DFT results

According to transition-state theory on ωB97M-V//r²SCAN+rVV10, tricarbonyl(trimethylenemethane)ruthenium adsorbed on a full inhibitor layer of bis(dimethylamino)dimethylsilane (bound by SiMe2(NMe2)2 + H* → SiC4H12N* + C2H7N; 2.0 per nm²), less one molecule per cell, on OH- and NH-terminated β-Si₃N₄(0001) (6.0 OH/nm², 6.0 NH/nm²) (in-plane cell area 1.50 nm²) (remark: not checked against measurements; the slab has a lower form; with estimated vibrations) has an Arrhenius parameter Ea of molecular desorption at 250 °C of 0.66 eV, a 150 °C rate constant for desorption as the intact molecule, as log10(k/s⁻¹) of 9.7, a 250 °C rate constant for desorption as the intact molecule, as log10(k/s⁻¹) of 11.2 and a 350 °C rate constant for desorption as the intact molecule, as log10(k/s⁻¹) of 12.2.

According to transition-state theory on r²SCAN+rVV10, (cyclopentadienyl)tris(dimethylamido)hafnium adsorbed on a full inhibitor layer of pivalic acid (bound by tBuCOOH + OH* → C5H9O2* + H2O; 2.8 per nm²), less one molecule per cell, on amorphous SiO₂ with 4.1×10¹⁴ OH/cm² (in-plane cell area 1.45 nm²) (remark: not checked against measurements; one patch of a glass that a learned potential made; the slab has a lower form; with estimated vibrations) has an Arrhenius parameter Ea of molecular desorption at 250 °C of 0.90 eV, a log10 A (s⁻¹), molecular desorption, 250 °C of 19.1, a 150 °C rate constant for desorption as the intact molecule, as log10(k/s⁻¹) of 8.4, a 250 °C rate constant for desorption as the intact molecule, as log10(k/s⁻¹) of 10.5 and a 350 °C rate constant for desorption as the intact molecule, as log10(k/s⁻¹) of 11.8.

According to transition-state theory on rev-vdW-DF2//r²SCAN+rVV10, tricarbonyl(2,3-dimethylbutadiene)ruthenium adsorbed on amorphous MoO3 with 4.1 OH per nm² (a model of molybdenum's native oxide) (1.46 nm² cell) (remark: not checked against measurements; an electron probably moves on adsorption; one patch of a glass that a learned potential made) has an Arrhenius parameter Ea of molecular desorption at 250 °C of 0.68 eV, a 150 °C rate constant for desorption as the intact molecule, as log10(k/s⁻¹) of 10.5, a 250 °C rate constant for desorption as the intact molecule, as log10(k/s⁻¹) of 12.1 and a 350 °C rate constant for desorption as the intact molecule, as log10(k/s⁻¹) of 13.1.

At the transition-state theory on HSE06-D3(BJ)//r²SCAN+rVV10 level, tricarbonyl(trimethylenemethane)ruthenium adsorbed on a full inhibitor layer of trimethoxy(propyl)silane (bound by Si(nPr)(OMe)3 + H* → SiC5H13O2* + CH4O; 2.5 per nm²), less one molecule per cell, on amorphous HfO₂ with 6.7×10¹⁴ OH/cm² (in-plane cell area 1.19 nm²) (remark: not checked against measurements; one patch of a glass that a learned potential made; with estimated vibrations) shows an Arrhenius parameter Ea of molecular desorption at 250 °C of 0.64 eV, a 150 °C rate constant for desorption as the intact molecule, as log10(k/s⁻¹) of 9.9, a 250 °C rate constant for desorption as the intact molecule, as log10(k/s⁻¹) of 11.4 and a 350 °C rate constant for desorption as the intact molecule, as log10(k/s⁻¹) of 12.4.

According to transition-state theory on rev-vdW-DF2//r²SCAN+rVV10, tricarbonyl(cycloheptatriene)molybdenum adsorbed on bare Ru(0001) (1.01 nm² cell) (remark: this method missed its lab check on desorption; the adsorbed molecule has a nearly broken bond) has an Arrhenius parameter Ea of molecular desorption at 250 °C of 4.55 eV, a 150 °C rate constant for desorption as the intact molecule, as log10(k/s⁻¹) of -33.8, a 250 °C rate constant for desorption as the intact molecule, as log10(k/s⁻¹) of -23.5, a 350 °C rate constant for desorption as the intact molecule, as log10(k/s⁻¹) of -16.5 and a 450 °C rate constant for desorption as the intact molecule, as log10(k/s⁻¹) of -11.4.

At the transition-state theory on ωB97M-V//r²SCAN+rVV10 level, pivalic acid adsorbed on amorphous Al₂O₃ with 7.2×10¹⁴ OH/cm² (in-plane cell area 1.11 nm²) (remark: not checked against measurements; includes a surface proton's move; one patch of a glass that a learned potential made; the slab has a lower form) shows an Arrhenius parameter Ea of molecular desorption at 250 °C of 1.48 eV, a 150 °C rate constant for desorption as the intact molecule, as log10(k/s⁻¹) of 0.9, a 250 °C rate constant for desorption as the intact molecule, as log10(k/s⁻¹) of 4.3, a 350 °C rate constant for desorption as the intact molecule, as log10(k/s⁻¹) of 6.6 and a 450 °C rate constant for desorption as the intact molecule, as log10(k/s⁻¹) of 8.2.

At the transition-state theory on optB88-vdW//r²SCAN+rVV10 level, H2 adsorbed on a full inhibitor layer of 3-hexyne (bound by hexyne + H* → C6H11*; 2.7 per nm²) on amorphous TiO₂ with 4.1×10¹⁴ OH/cm² (in-plane cell area 1.46 nm²) (remark: r2SCAN+rVV10 missed its lab check on layers' densities and losses; one patch of a glass that a learned potential made) shows an Arrhenius parameter Ea of molecular desorption at 250 °C of 0.01 eV, a 150 °C rate constant for desorption as the intact molecule, as log10(k/s⁻¹) of 12.6, a 250 °C rate constant for desorption as the intact molecule, as log10(k/s⁻¹) of 12.6, a 350 °C rate constant for desorption as the intact molecule, as log10(k/s⁻¹) of 12.6 and a 450 °C rate constant for desorption as the intact molecule, as log10(k/s⁻¹) of 12.6.

According to transition-state theory on rev-vdW-DF2//r²SCAN+rVV10, H2 adsorbed on a full inhibitor layer of acetylacetone (enol) (bound by Hacac + OH* → C5H7O2* + H2O; 3.1 per nm²) on amorphous Ta₂O₅ with 4.7×10¹⁴ OH/cm² (in-plane cell area 1.27 nm²) (remark: r2SCAN+rVV10 missed its lab check on layers' densities and losses; one patch of a glass that a learned potential made; the slab has a lower form) has an Arrhenius parameter Ea of molecular desorption at 250 °C of 0.01 eV, a 150 °C rate constant for desorption as the intact molecule, as log10(k/s⁻¹) of 12.4, a 250 °C rate constant for desorption as the intact molecule, as log10(k/s⁻¹) of 12.4, a 350 °C rate constant for desorption as the intact molecule, as log10(k/s⁻¹) of 12.4 and a 450 °C rate constant for desorption as the intact molecule, as log10(k/s⁻¹) of 12.4.

At the transition-state theory on r²SCAN+rVV10 level, H2O adsorbed on a full inhibitor layer of (dimethylamino)trimethylsilane (bound by SiMe3(NMe2) + H* → SiC3H9* + C2H7N; 3.0 per nm²) on hydroxylated monoclinic ZrO2(-111), with 4.5 bridging OH per nm² (1.33 nm² cell) (remark: this method missed its lab check on layers' densities and losses) shows an Arrhenius parameter Ea of molecular desorption at 250 °C of 0.79 eV, a log10 A (s⁻¹), molecular desorption, 250 °C of 16.6, a 150 °C rate constant for desorption as the intact molecule, as log10(k/s⁻¹) of 7.2, a 250 °C rate constant for desorption as the intact molecule, as log10(k/s⁻¹) of 9.0, a 350 °C rate constant for desorption as the intact molecule, as log10(k/s⁻¹) of 10.2 and a 450 °C rate constant for desorption as the intact molecule, as log10(k/s⁻¹) of 11.1.

According to transition-state theory on rev-vdW-DF2//r²SCAN+rVV10, MoOCl4 adsorbed on a full inhibitor layer of butylphosphonic acid (bound by BuPO3H2 → PC4H10O3* + ½ H2; 5.6 per nm²), less one molecule per cell, on clean TiN (100) facet (in-plane cell area 1.78 nm²) (remark: not checked against measurements; each molecule is taken to wait as the bound ion; the adsorbed precursor is ionized, so this holds only at about one per cell; with estimated vibrations) has an Arrhenius parameter Ea of molecular desorption at 400 °C of 1.30 eV, a 250 °C rate constant for desorption as the intact molecule, as log10(k/s⁻¹) of 4.0, a 400 °C rate constant for desorption as the intact molecule, as log10(k/s⁻¹) of 6.8 and a 550 °C rate constant for desorption as the intact molecule, as log10(k/s⁻¹) of 8.6.

According to transition-state theory on r²SCAN+rVV10, MoOCl4 adsorbed on a full inhibitor layer of 3-hexyne (bound by hexyne → C6H9* + ½ H2; 3.4 per nm²), less one molecule per cell, on bare W(110) (1.48 nm² cell) (remark: not checked against measurements; with estimated vibrations) has an Arrhenius parameter Ea of molecular desorption at 400 °C of 3.16 eV, a log10 A (s⁻¹), molecular desorption, 400 °C of 18.0, a 250 °C rate constant for desorption as the intact molecule, as log10(k/s⁻¹) of -12.5, a 400 °C rate constant for desorption as the intact molecule, as log10(k/s⁻¹) of -5.7 and a 550 °C rate constant for desorption as the intact molecule, as log10(k/s⁻¹) of -1.4.

According to transition-state theory on r²SCAN+rVV10, RuO4 adsorbed on a full inhibitor layer of butylphosphonic acid (bound by BuPO3H2 → PC4H10O3* + ½ H2; 5.4 per nm²) on clean (111) surface of copper (in-plane cell area 1.48 nm²) (remark: not checked against measurements; the adsorbed precursor is ionized, so this holds only at about one per cell; with estimated vibrations) has an Arrhenius parameter Ea of molecular desorption at 250 °C of 0.58 eV, a log10 A (s⁻¹), molecular desorption, 250 °C of 15.4, a 150 °C rate constant for desorption as the intact molecule, as log10(k/s⁻¹) of 8.5, a 250 °C rate constant for desorption as the intact molecule, as log10(k/s⁻¹) of 9.8 and a 350 °C rate constant for desorption as the intact molecule, as log10(k/s⁻¹) of 10.7.